Computed values

r2SCAN+U predicts that K2UBr2Cl4 (space group C2/m) has a Bader volume averaged over K sites of 23.4 Å³, a Bader volume averaged over U sites of 19.1 Å³, a Bader volume averaged over Br sites of 43.5 Å³ and a Bader volume averaged over Cl sites of 36.0 Å³.